Computed values

When the (010) surface of NiCu2Sn4 in C2/m (10.3 Å film) is calculated with TM, the density of states N(E) averaged over approximately E_F ± 0.2 eV is 0.410 states/eV per atom.